DFT results

PBEsol+D3(BJ) predicts that In4Ga2P3Sb2As (Cm) (remark: doubtful: it includes the strain energy of another functional's geometry) has an energy of mixing from In4Ga2P3Sb3 and In4Ga2P3As3 in the Cm structure of 8.345 meV/atom.